At the r2SCAN+rVV10+SOC level, Mg3Sc4Hf (P4/mmm) shows a near-Fermi-level density of states (DOS, window half-width ≈ 0.2 eV) of 0.926 states/eV per atom. At the r2SCAN+D3(BJ)-ATM+SOC level, Cu3Zn2Al (Cmmm) (keeping the Au3Zn2Al lattice) shows a near-Fermi-level density of states (DOS, window half-width ≈ 0.2 eV) of 0.221 states/eV per atom.